compound; space group; method; C33 [GPa]; C44 [GPa]; C66 [GPa]
tetragonal CsPb2Br5; I4/mcm; PBE+D3; 16.5; 9.4; 16.5
rock-salt LaS; Fm-3m; GGA-PBEsol; 220; 22.5; 22.5